Simulation summary

Butanal adsorbed on clean cobalt (0001) surface (lateral cell area: 0.84 nm²) was studied in r2SCAN+rVV10, where its shortest C–Co distance between the molecule and the surface (C in the molecule, Co in the surface) equals 1.99 angstrom, its shortest O–Co distance between the molecule and the surface (O in the molecule, Co in the surface) equals 2.01 angstrom, its maximum C-O bond elongation upon adsorption equals 14 % and its net Bader charge of the adsorbed molecule equals -0.57 e.